Computed values

1. B$_{3}$N$_{2}$As(100) surface (space group Imm2, #44), 7.1-Å-thick slab: MACE-MPA-0 (machine-learned potential) E$_{surf}$ 0.08 J/m2